First-principles data

r2SCAN on HSE06 geometries gives a nitrogen dopant on an oxygen site in bixbyite In2O3 (charge +2, spin 1/2, about C1 symmetry, nucleus: In with 5 O at 2.09 to 2.19 Å, 3.45 Å from the atom with the most spin) (remark: the isotropic part lacks core polarization) an A_iso(¹¹⁵In) of -16.4 MHz and an axial hyperfine parameter b for indium-115 (with A∥ = a + 2b) of 0.87 MHz.

PBEsol on HSE06 geometries predicts that an arsenic dopant on an indium site in cubic InP (F-43m, cubic) (charge +1, spin 1/2, about Td symmetry, nucleus: In with 4 P at 2.55 to 2.61 Å, 2.61 Å from the atom with the most spin, mean of 12 alike) (remark: the isotropic part lacks core polarization) has an A_iso(¹¹⁵In) of -3.22 MHz and an axial hyperfine parameter b for indium-115 (with A∥ = a + 2b) of 1.50 MHz.